formula  system  theory  remark  result
substrate-free ZrO2 film 8 cation layers thick, cut parallel to the (112) plane of the tetragonal P42/nmc crystal  indexed on a 3.6 × 3.6 × 5.2 Å cell, with 4 H2O taken up on each face per 37 Å² cell  PBEsol on r²SCAN+rVV10 geometries  the same calculation in r2SCAN+rVV10 missed its lab check; the bare film is only metastable; it may have no barrier to the lower form; only metastable  energy change from the bare film (per H2O taken up, negative if favorable) -1.275 eV
unsupported 6-cation-layer Hf0.5Zr0.5O2 (100) slab cleaved from the centrosymmetric orthorhombic Pbcn phase  indexed on a 4.9 × 5.7 × 5.2 Å cell, Hf and Zr in alternate planes, with 1 HF taken up on each face per 30 Å² cell  LDA on r²SCAN+rVV10 geometries  not checked against measurements; the bare film is only metastable  energy change from the bare film (per HF taken up, negative if favorable) -2.693 eV
a free-standing (111) film of 5 cation layers cut from non-polar orthorhombic (Pbcn) HfO2  indexed on a 4.9 × 5.7 × 5.2 Å cell, with 1 HF taken up on each face per 48 Å² cell  LDA on r²SCAN+rVV10 geometries  not checked against measurements; the bare film is only metastable; it may have no barrier to the lower form; only metastable  energy change from the bare film (per HF taken up, negative if favorable) -2.752 eV